Calculated properties

formula  space group  system  functional  remark  surface formation energy [J m-2]
GdFeNi4  Cmmm  (001) surface  r²SCAN  -  2.19
CsGaBr4  Pna21  (201) surface  r²SCAN  -  0.07
Hf2InK2O2N3 (0001) surface  R-3m  -  r²SCAN  may be polar  0.86
SrPtO2  Pmmm  (100) surface  r²SCAN  may be polar  1.79
CuLiTe (210) surface  F-43m  -  r²SCAN  -  0.31
Zn4MgCaN4 (01-12) surface  P-3m1  -  r²SCAN  -  1.00
Ga2Te5 (023) surface  Cmc21  -  r2SCAN+rVV10  may be polar  0.36
BeGe4Te5 (01-13) surface  P3m1  -  r2SCAN+rVV10  perhaps lowered by a distortion  0.40
BiZnPd6 (113) surface  P4/mmm  -  r²SCAN  -  1.23
Be3Ni4Li (100) surface  Im-3m  spin-restricted  r²SCAN  -  2.37
ScTiRu2  P4/mmm  (001) surface  PBEsol  -  2.60
CsAu2  Pmma  (130) surface  r2SCAN+rVV10  -  0.43
La3VO7  Cm  (021) surface  r²SCAN  -  0.78
CuSrSF (101) surface  P4/nmm  -  r²SCAN  -  0.65
Al4Ca6Sb7As (100) surface  Pm  -  r²SCAN  -  0.64
SnZnRu4WTi (100) surface  P4/mmm  -  r²SCAN  -  2.35